Computed values

[r²SCAN] La2Cu4AlSn3 [C222, orthorhombic], In replacing Sn (In_Sn) (4-fold site), substituted fraction x = 1/9: lattice constant a = 6.213 angstrom, length of lattice vector b = 6.207 angstrom, unit-cell parameter c = 10.72 angstrom, average bond length at the dopant site (4 nearest neighbors) = 2.606 angstrom, volume change per atom = 0.093 %